First-principles data

Within r2SCAN+rVV10 with HSE06 band edges, S vacancy in Cu2MoS4 in P-42m is found to have a ZPL position for electron capture by a center of charge +1 of 1.37 eV, a relaxation energy for electron capture in charge state +1 of 0.26 eV, a mean energy of the phonons coupled to electron capture by a center of charge +1 of 14 meV, a lower bound on the electron–phonon coupling strength (Huang–Rhys S) for electron capture at defect charge +1 of 19.3, a classical CC-diagram barrier to nonradiative electron trapping by a defect of charge +1 of 1.17 eV and an emission maximum assuming radiative electron capture by a center of charge +1 of 1.11 eV.
Within DFT (r2SCAN), a (11-22)-oriented surface of benitoite-type BaO$_9$Si$_4$ (top layer O, then 2 O, SiO, O, O and Si, from the bulk band edges) is found to have a VBM depth below vacuum of 7.66 eV.
A disordered solid solution of Cu$_2$SiSe$_{0.75}$S$_{2.25}$ in Cc was studied in DFT (r2SCAN), where its formation energy equals -0.49 eV per atom.
Within r2SCAN with HSE06 band edges, an Al vacancy in AlLiO$_6$Si$_2$ in C2/c (under the most favorable growth conditions for the defect) is found to have a formation energy at the VBM for charge state +1 of 4.79 eV, a formation energy at the VBM for charge state -2 of 9.99 eV and a formation energy at the VBM for charge state -3 of 13.61 eV.
Al on Zn's site in Cu2ZnGeSe2S2 in Pmn21 was studied in hybrid DFT (HSE06) (remark: further charges may be stable), where its ε(+/0) − E$_v$ equals 1.44 eV and its E$_c$ − ε(+/0) equals 0.02 eV.
Zn vacancy in MgZnSe2 in Pmn21 was studied in r2SCAN+rVV10 with HSE06 band edges, where its PL band width W(300 K) for electron capture by the -1 state equals 0.39 eV.
Within DFT (r2SCAN), the (01-12) surface of Ca9Sn3O2 in P-3m1 (ending in half a plane of Ca over Ca3Sn3O2) is found to have a surface energy σ of 0.80 J/m^2.
A native Na interstitial in BNa$_2$O$_3$Rb in Pmmn was studied in r2SCAN with HSE06 band edges, where its ε(+/0) − E$_v$ equals 4.70 eV and its E$_c$ − ε(+/0) equals 0.15 eV.
Within DFT (r2SCAN), a (10-11)-oriented surface of T2-Al$_2$C$_2$Mg in P-3m1 (top layer Al, then C, from the bulk band edges) is found to have an E$_{vac}$ − E$_{CBM}$ of 1.54 eV.
Within r2SCAN+rVV10, a (110)-oriented surface of BeCd$_4$Te$_5$ in I-4 (top layer half a layer of Te, then Cd, from the bulk band edges) is found to have a VBM depth below vacuum of 5.87 eV.
A (100)-oriented surface of YB$_{12}$ (yttrium dodecaboride) in Fm-3m (top layer 4 B, then 4 B and, on the other side, top layer YB$_4$, then 4 B) was studied in DFT (r2SCAN), where its mean specific surface energy equals 2.72 J/m^2 and its average of the principal surface stresses (mean of both faces, tension positive) equals 2.1 N/m.
Within r2SCAN+rVV10, a (010)-oriented surface of C$_{30}$H$_{26}$Cu$_3$N$_4$O$_{10}$ in P-1 (top layer H (out of 4 H), then half a layer of H, C, C, half a layer of H, C, 3 H (out of 4 H) and C) is found to have a surface energy σ of 0.09 J/m^2.
Within DFT (r2SCAN), Ge migration by the interstitial mechanism in In2O3 in Ia-3 (bixbyite, charge +2) is found to have a 3D migration barrier of 0.93 eV.
A disordered solid solution of La$_3$Ir$_{0.875}$Nb$_{0.125}$O$_7$ in Cmcm was studied in DFT (r2SCAN), where its formation energy equals -2.95 eV per atom.
Experiment gives BaTiO3 (P4mm) an electron affinity of 3.82 eV. Within DFT (r2SCAN), the (100) surface of BaTiO3 in Amm2 (ending in BaO over TiO2, from the bulk band edges) is found to have an E$_{vac}$ − E$_{CBM}$ of 0.43 eV.
A (010)-oriented surface of Al$_2$Ge$_2$O$_7$ in P2$_1$/c (top layer 2 O, then Al) was studied in DFT (r2SCAN), where its occupied surface-state energy referenced to the valence band top equals 0.12 eV, its unoccupied surface-state depth (E$_c$ − E$_{ss}$) equals 0.22 eV and its isotropic surface stress f (tensile positive) equals 5.7 N/m.
Ga on Sn's site next to N on O's site in alpha-SnO in P4/nmm was studied in DFT (r2SCAN), where its ε(0/2-) − E$_v$ equals 0.39 eV.
A (101)-oriented surface of AuLa$_2$ in Pnma (top layer La, then La and, on the other side, top layer Au, then La) was studied in DFT (r2SCAN), where its mean specific surface energy equals 0.92 J/m^2 and its average of the principal surface stresses (mean of both faces, tension positive) equals 1.2 N/m.
Within DFT (r2SCAN), the (100) surface of Nb3Sb in Pm-3n (ending in half a plane of Nb over Nb2Sb) is found to have an isotropic surface stress f (tensile positive) of 2.4 N/m.
Within DFT (r2SCAN), the (100) surface of ZrFe5P3 in Pnma (ending in 2 Fe over Fe) is found to have an electron work function of 4.42 eV.
A complex of an O interstitial and substitutional P on the Si site in β-silicon nitride was studied in DFT (r2SCAN) (remark: the host may rearrange around O_i(-2)), where its complex binding energy (positive if bound) for P$_\text{Si}$ (q = +1) + O$_\text{i}$ (q = -2) → (P$_\text{Si}$–O$_\text{i}$) (q = -1) equals 1.90 eV.
Within hybrid DFT (HSE06), a H interstitial in BaMoO$_4$ (barium molybdate) in P2$_1$/m (remark: further charges may be stable) is found to have an ε(+/0) − E$_v$ of 4.09 eV, an E$_c$ − ε(+/0) of 1.51 eV, an ε(0/-) − E$_v$ of 4.20 eV and an E$_c$ − ε(0/-) of 1.40 eV.
Within DFT (r2SCAN), a (110)-oriented surface of AlCa$_2$Pd$_2$ in C2/c (top layer Ca, then Pd) is found to have a surface relaxation Δz of the outer Ca atoms (relative to the slab center, outward positive) of -0.19 angstrom.
Within hybrid DFT (HSE06), substitutional Er on the Ag site in AgInSSe in Cc (remark: further charges may be stable; 4f levels left out) is found to have an ε(2+/+) − E$_v$ of 1.16 eV, an E$_c$ − ε(2+/+) of 0.06 eV, an ε(+/0) − E$_v$ of 1.21 eV and an E$_c$ − ε(+/0) of 0.01 eV.
The (100) surface of Sc5IrIn4 in P4/mmm (ending in 2 Sc (out of 5 Sc) over 4 In (out of IrIn4) and 5 Sc) was studied in DFT (r2SCAN), where its electron work function equals 3.46 eV.
Lu vacancy in Lu2Ge2O7 in P-1 (site 2i at 0.23 0.45 0.24) was studied in r2SCAN with HSE06 band edges (remark: further charges may be stable), where its ε(0/-) − E$_v$ equals 1.33 eV, its E$_c$ − ε(0/-) equals 3.97 eV, its ε(2-/3-) − E$_v$ equals 2.49 eV and its E$_c$ − ε(2-/3-) equals 2.81 eV.
Within DFT (r2SCAN), a disordered solid solution of Zr$_3$Si$_{0.25}$As$_{0.75}$ in P4$_2$/n is found to have a formation energy of -0.78 eV per atom.
Within hybrid DFT (HSE06), an Ag vacancy in AgNiS$_3$Sb in P2$_1$2$_1$2$_1$ (remark: further charges may be stable) is found to have an ε(0/-) − E$_v$ of 0.07 eV and an E$_c$ − ε(0/-) of 1.66 eV.
Within DFT (r2SCAN), a (110)-oriented surface of Ca$_5$Zn$_3$ in I4/mcm (top layer half a layer of Ca$_2$Zn$_2$, then 2 Ca) is found to have an electron work function of 2.72 eV.
A (0001)-oriented surface of MoB$_3$ (molybdenum triboride) in R-3m (top layer half a layer of Mo, then 3 B) was studied in DFT (r2SCAN), where its electron work function equals 2.59 eV.
N on Se's site in Mg2CdSeS2 in Cmc21 was studied in hybrid DFT (HSE06), where its ε(0/-) − E$_v$ equals 1.00 eV and its E$_c$ − ε(0/-) equals 2.44 eV.
P on S's site in CsPrS2 in R-3m (in the growth that favours it most) was studied in r2SCAN+rVV10 with HSE06 band edges (remark: further charges may be stable), where its formation energy at the VBM for charge state +3 equals -1.03 eV, its formation energy at the VBM for charge state +2 equals -0.08 eV, its formation energy at the VBM for charge state +1 equals 0.81 eV, its formation energy at the VBM for charge state 0 equals 1.58 eV and its formation energy at the VBM for charge state -1 equals 2.98 eV.